Simulation summary

Compound; Space group; Case; Method; Remark; Result; observed
trigonal Pt2S2SeTe; P3m1, trigonal; two-dimensional crystal, 1L; DFT (LDA); doubtful; ionization potential 5.63 eV; -
MoPb2; P6222; (0001) surface, 15.1 Å film; DFT-PBEsol; -; electron work function 4.13 eV; -
PtCu5; C2/m; -; DFT-r2SCAN; -; formation energy -0.08 eV per atom; -
Si; C2/m; (110) surface, 10.2 Å film, hydrogen-capped; HSE06@PBE; -; calculated band gap Eg 2.04 eV; bulk Si (crystalline, Fd-3m): band gap 1.1 eV
galena (lead sulphide); Fm-3m, cubic; (001)-oriented surface, slab thickness = 15.0 Å; SCAN; -; calculated minimum direct band gap 1.081 eV; bulk PbS (rocksalt, Fm-3m): smallest direct gap 0.41 eV (300 K, direct)
Zn5S2Se2Te; Imm2; (100) surface, 6.0 Å film; optB88-vdW; doubtful: it includes the strain energy of another functional's geometry; specific surface energy 0.51 J m-2; -
NiFe; R-3m; (10-11) surface, 8.5 Å film; DFT-r2SCAN; doubtful: it includes the strain energy of another functional's geometry; specific surface energy 2.30 J m-2; -
rhombohedral cobalt monoaluminide (CoAl); R-3m, rhombohedral; (10-11)-oriented surface, slab thickness = 9.3 Å; DFT-PBE; doubtful; spin polarization ratio near the Fermi energy -42.65 %; -
spinel MnRh2O4; -; -; DFT-r2SCAN; "not the ground state; doubtful: it includes the strain energy of another functional's geometry"; formation energy -1.24 eV per atom; -
OsNi3B4; Pm; -; PET-OMat-S (machine-learned potential); -; "Hill shear modulus 94.81 GPa; Young's modulus (Voigt–Reuss–Hill average) 255.0 GPa; highest zone-center phonon frequency of the computed cell 743.5 cm⁻¹"; -
trigonal MgCdS2(11-20); P3m1, trigonal; slab thickness = 6.1 Å; PBE0@PBE; -; calculated band gap Eg 4.29 eV; -
TiWSi4; Amm2; (010) surface, 8.4 Å film; DFT-r2SCAN; doubtful: it includes the strain energy of another functional's geometry; specific surface energy 1.82 J m-2; -